First-principles data

pre-reaction complex of the gas-phase ligand exchange RuH2Cl2 + SiH4 → RuH3Cl + SiH3Cl, triplet
functional: ωB97X-D3(BJ)
net spin population (α − β) on the first reactant moiety: 1.99

reactant complex of the gas-phase abstraction Mo((CH3)3CN)2Cl2 + SiCl3 → Mo((CH3)3CN)2Cl + SiCl4, doublet
functional: ωB97X-D3(BJ)
net spin population (α − β) on the first reactant moiety: 0.43